Simulation summary

Crystal & Symmetry & System & Functional & Remark & Formation energy [eV] \\
\hline
hafnium titanium carbide (Hf6TiC7) & R-3m, rhombohedral & Vac_Hf^{0} defect (site 3 of 3), 42-atom supercell, referenced to the pure elements & DFT-r2SCAN & - & 9.98 \\
La2ZrRh4Sb3 & P-4m2 & neutral La vacancy, 30-atom cell, from the pure elements & DFT-HSE06 & doubtful: it includes the strain energy of another functional's geometry & 4.19 \\
yttrium cadmium bismuth oxide (YCd2BiO6) & R3, rhombohedral & O_i^{0} defect, 30-atom supercell, referenced to the pure elements & DFT-r2SCAN & - & 1.35 \\
rubidium potassium silver phosphide (RbKAgP) & P21/m, monoclinic & Li_i^{0} defect, 32-atom supercell, referenced to the pure elements & DFT (LDA) & doubtful: it includes the strain energy of another functional's geometry & 1.04 \\
Ca2Pt3CuAl4 intermetallic & P-4m2, tetragonal & Ca_Pt^{0} defect (4-fold site), 30-atom supercell, referenced to the pure elements & DFT-PBEsol & doubtful: it relaxed to a cell whose proportions differ from the given one's by over 8% & 3.36 \\
chromium nickel germanide (CrNiGe) & Cmcm, orthorhombic & Vac_Ge^{0} defect, 24-atom supercell, referenced to the pure elements & DFT-PBEsol & - & 2.56 \\
ordered TiMnRhGa0.5Al0.5 & P-4m2, tetragonal & Rh_Ti^{0} defect (site 2 of 2), 32-atom supercell, referenced to the pure elements & DFT-PBEsol & - & 1.56 \\
P3SeY4 & I4/mmm, tetragonal & P_i^{0} defect, 32-atom supercell, referenced to the pure elements & DFT (LDA) & doubtful: it includes the strain energy of another functional's geometry & 2.46 \\
francium lithium magnesium telluride (FrLiMgTe2) & I-4m2, tetragonal & Vac_Mg^{0} defect, 25-atom supercell, referenced to the pure elements & MS1 & doubtful: it includes the strain energy of another functional's geometry & 4.02 \\
Pb7S3Se3Te & Cm & neutral Te-on-Pb antisite (site 3 of 7), 42-atom cell, from the pure elements & r²SCAN+SOC & doubtful: it includes the strain energy of another functional's geometry & 1.96 \\
titanium tungsten aluminum carbide (Ti4WAl2C3) & R3m, rhombohedral & Vac_Ti^{0} defect (site 1 of 4), 40-atom supercell, referenced to the pure elements & AM05 & doubtful: it includes the strain energy of another functional's geometry & 6.87 \\
ZrTi3Ge2 & I4mm & neutral N interstitial, 30-atom cell, from the pure elements & DFT-r2SCAN & - & -0.88 \\
AlGaHgS3Se & P1, triclinic & Vac_Ga^{0} defect, 35-atom supercell, referenced to the pure elements & DFT-r2SCAN & - & 4.83 \\
Ni2Zn3Sn2 intermetallic & P63/mmc, hexagonal & Vac_Zn^{0} defect (9-fold site), 42-atom supercell, referenced to the pure elements & rMS-RPBEl & doubtful: it includes the strain energy of another functional's geometry & 1.09 \\
BP2Ti6 & P-62m, hexagonal & Vac_Ti^{0} defect (12-fold site), 27-atom supercell, referenced to the pure elements & DFT-HSE06 & doubtful: it includes the strain energy of another functional's geometry & 3.98 \\
α-CaB2H8 & Fddd & neutral B vacancy, 44-atom cell, from the pure elements & AM05 & doubtful: it includes the strain energy of another functional's geometry & 2.85 \\
CaNiRuGe2 & I-4m2 & neutral Ni-on-Ge antisite, 25-atom cell, from the pure elements & DFT-r2SCAN & - & 1.78 \\
Rb2KNbO4 & I-42m & neutral Rb-on-K antisite, 32-atom cell, from the pure elements & DFT-r2SCAN & - & 0.05 \\
gallium aluminum antimonide (Ga4Al3Sb7) & R3, rhombohedral & Vac_Ga^{0} defect (site 1 of 2), 28-atom supercell, referenced to the pure elements & r²SCAN+D4 & - & 2.83 \\
ordered TaAs0.4P0.6 & P-6m2, hexagonal & Vac_P^{0} defect (site 2 of 2), 30-atom supercell, referenced to the pure elements & DFT-PBEsol & - & 4.76 \\
SnGe9Si6 & R3m & neutral Ge vacancy (site 8 of 9), 48-atom cell, from the pure elements & SevenNet-0 (machine-learned potential) & - & 1.11 \\
magnesium indium selenide (MgIn2Se4) & Fd-3m, cubic & Se_i^{0} defect, 28-atom supercell, referenced to the pure elements & DFT-PBEsol & - & 1.17 \\
Ga2AlPAs2 & C2 & neutral As vacancy (site 3 of 4), 48-atom cell, from the pure elements & DFT-r2SCAN & - & 3.86 \\
ScRhNi4 intermetallic & F-43m, cubic & Vac_Rh^{0} defect, 24-atom supercell, referenced to the pure elements & PET-OMat-S (machine-learned potential) & - & 1.59 \\